First-principles data

At the DFT-PBEsol level, MoW in Cmmm (ε_biax = +1% in the (100) plane) shows a longest W–X distance (X = first-shell neighbor) of 2.737 angstrom and a (100) out-of-plane strain of -0.667 %. At the DFT-PBEsol level, VW in Cmmm shows a longest W–X distance (X = first-shell neighbor) of 2.684 angstrom. According to DFT-r2SCAN, W3V2TiN6 in Imm2 (ε_[001] = +1.5%, uniaxial) has a longest W–X distance (X = first-shell neighbor) of 2.162 angstrom and a mean transverse strain ε_trans of -0.280 %. According to DFT (LDA), W6C5 in C2/m (ε_[100] = +1%, uniaxial) has a longest W–X distance (X = first-shell neighbor) of 2.279 angstrom and a mean transverse strain ε_trans of -0.272 %. At the DFT-PBE level, TiWO4 in Cmmm (ε_[100] = +1.5%, uniaxial) shows a longest W–X distance (X = first-shell neighbor) of 2.032 angstrom and a mean transverse strain ε_trans of -0.289 %. At the DFT-PBE level, V2TiWO8 in P2/m (ε_[001] = +3%, uniaxial) shows a longest W–X distance (X = first-shell neighbor) of 2.018 angstrom and a mean transverse strain ε_trans of -1.083 %. According to rVV10, Mo3WO12 in Pm (ε_biax = +1% in the (001) plane) has a longest W–X distance (X = first-shell neighbor) of 2.158 angstrom and a (001) out-of-plane strain of -1.478 %. At the PBE+D3(BJ) level, Mo2WNbSe8 in Pmm2 shows a longest W–X distance (X = first-shell neighbor) of 2.538 angstrom. At the PBE+D3(BJ) level, MoW3Se8 in Pmm2 (ε_[010] = -3%, uniaxial) shows a longest W–X distance (X = first-shell neighbor) of 2.533 angstrom and a mean transverse strain ε_trans of 0.223 %. According to PBE+D3(BJ), Mo2WNbS8 in Cm (ε_[010] = +2.4%, uniaxial) has a longest W–X distance (X = first-shell neighbor) of 2.421 angstrom and a mean transverse strain ε_trans of -0.486 %. According to DFT-PBE, Mo6WC7 in Cm (ε_biax = +2% in the (100) plane) has a longest W–X distance (X = first-shell neighbor) of 2.243 angstrom and a (100) out-of-plane strain of -1.018 %. At the DFT-PBEsol level, Mo2W5Ta in Pm (ε_biax = -1% in the (010) plane) shows a longest W–X distance (X = first-shell neighbor) of 2.759 angstrom and a (010) out-of-plane strain of 0.921 %. At the DFT-PBEsol level, Ta2WC3 in C2/m (at 5 GPa) shows a longest W–X distance (X = first-shell neighbor) of 2.184 angstrom and a volume change of -1.353 %. According to DFT-PBEsol, W2MoSi6 in C222 (-1% biaxial strain in the (001) plane) has a longest W–X distance (X = first-shell neighbor) of 2.636 angstrom and a (001) out-of-plane strain of 0.657 %. At the DFT-PBEsol level, TiW6 in Fmmm (-1.2% biaxial strain in the (001) plane) shows a longest W–X distance (X = first-shell neighbor) of 2.744 angstrom and a (001) out-of-plane strain of 1.064 %. According to DFT-PBE, WTa5C6 in Cmmm (ε_[001] = -1.5%, uniaxial) has a longest W–X distance (X = first-shell neighbor) of 2.241 angstrom and a mean transverse strain ε_trans of 0.177 %. According to DFT-PBEsol, Hf2WTiO8 in Pm (-0.8% biaxial strain in the (001) plane) has a longest W–X distance (X = first-shell neighbor) of 2.043 angstrom and a (001) out-of-plane strain of 0.975 %. According to PBE+D3(BJ), MoW2S5Se in Cm (ε_[010] = +1%, uniaxial) has a longest W–X distance (X = first-shell neighbor) of 2.532 angstrom and a mean transverse strain ε_trans of -0.213 %. At the DFT-PBE level, Mo7WN8 in Cm (under an applied pressure of 6 GPa) shows a longest W–X distance (X = first-shell neighbor) of 2.168 angstrom and a volume change of -1.748 %. At the PBE+D3(BJ) level, MoWS4 in Pm (ε_biax = +1.2% in the (001) plane) shows a longest W–X distance (X = first-shell neighbor) of 2.800 angstrom and a (001) out-of-plane strain of -1.396 %. According to rev-vdW-DF2, MoWTe4 in Cm (ε_biax = +2% in the (100) plane) has a longest W–X distance (X = first-shell neighbor) of 2.756 angstrom and a (100) out-of-plane strain of -1.526 %. According to DFT-PBE, CrWO6 in Cmm2 has a longest W–X distance (X = first-shell neighbor) of 2.161 angstrom. According to DFT-PBEsol, MoW3Si8 in P2/m (ε_biax = -2.4% in the (010) plane) has a longest W–X distance (X = first-shell neighbor) of 2.610 angstrom and a (010) out-of-plane strain of 0.863 %. According to DFT-PBE, MoW2O9 in Cmmm (ε_biax = +1% in the (001) plane) has a longest W–X distance (X = first-shell neighbor) of 1.936 angstrom and a (001) out-of-plane strain of -0.117 %.